Simulation summary

According to ωB97M-V//ωB97X-D3(BJ), gaseous OsF3 (name: osmium trifluoride) has a Os 5d share of the orbital emptied by vertical ionization of 73 %, a Os 6s share of the orbital emptied by vertical ionization of 24 % and a root-mean-square radius of the orbital emptied by vertical ionization of 1.2 Å.
At the ωB97M-V//ωB97X-D3(BJ) level, gaseous OsOCl4 (name: tetrachlorooxoosmium) shows a Os 5d share of the orbital emptied by vertical ionization of 56 %, a Cl 3p share of the orbital emptied by vertical ionization of 43 % and a root-mean-square radius of the orbital emptied by vertical ionization of 1.8 Å.